Simulation summary

We ran HSE06 + spin-orbit coupling on conduction-band electrons in calcium ferrite-type CaAl₂O₄ in Pnma and found that its Seebeck coefficient α for a doping density of 1e+18/cm³ at 600 K is -584 μV K⁻¹, its Seebeck coefficient α for a doping density of 1e+19/cm³ at 600 K is -387 μV K⁻¹, its Seebeck coefficient α for a doping density of 1e+20/cm³ at 600 K is -198 μV K⁻¹ and its Seebeck coefficient α for a doping density of 1e+21/cm³ at 600 K is -64 μV K⁻¹.